Q: What does DFT (r2SCAN) give for La2Rh2Ag in Immm?
A: The nearest neighbours (Rh–Ag) is 2.79 Å and the nearest neighbours (La–Rh) is 2.88 Å.

Q: What does DFT (r2SCAN) give for orthorhombic W2Co5Rh intermetallic in Amm2, orthorhombic?
A: The resistivity times mean free path along worst axis is 28.9 ×10⁻¹⁶ Ω m².

Q: What does hybrid DFT (HSE06) give for tetragonal ThCmO4 in I41/amd, tetragonal?
A: The calculated band gap is 1.3 eV.

Task: estimate the DFT (r2SCAN) result for monoclinic TaNiAu intermetallic in C2/m, monoclinic.
Answer: interband ε2 (0.5 eV) 18, interband ε2 (0.75 eV) 21, interband ε2 (1 eV) 22, interband ε2 (1.25 eV) 21, interband ε2 (1.5 eV) 23 and interband ε2 (2 eV) 24